Crystal; System; Theory; Remark; Result
reaction RhCp(CO)2* → RhCp(CO)* + CO* on Rh(100); -; harmonic transition-state theory on RPBE//rev-vdW-DF2; -; log10 of the reactive sticking probability at 300 °C 0.0
the reaction HCOOH* → CHOH* + O* on Mo(110) precovered with 2.7 CH2CHCH2 per nm²; 1.12 nm² cell; harmonic transition-state theory on rev-vdW-DF2; "this method missed its lab check on clean surfaces' barriers; any barrier to entering the layer is left out"; log10 of the reactive sticking coefficient at 300 °C, neglecting site blocking by the layer 0.0
decomposition of surface-bound Ir(CH2CHCH2)(CO)3 to surface-bound Ir(CH2CHCH)(CO)3 and H on Ir(111) with 3.1 coadsorbed CH2CHCH2 per nm²; cell cross-section 1.61 nm^2; harmonic transition-state theory on RPBE//rev-vdW-DF2; "the barrier may be far too high, as the path may not begin at the reactant's lowest pose; may be too fast, as any rise to the separated fragments isn't counted"; log10 of the reactive sticking coefficient at 300 °C, neglecting site blocking by the layer -18.2
decomposition of surface-bound CH3CH2OH to surface-bound CH3CH2O and H on Ru(0001) with 2.9 coadsorbed PF3 per nm²; cell cross-section 1.02 nm^2; harmonic transition-state theory on rev-vdW-DF2; "this method missed its lab check on clean surfaces' barriers; any barrier to entering the layer is left out"; log10 of the reactive sticking coefficient at 300 °C, neglecting site blocking by the layer -0.6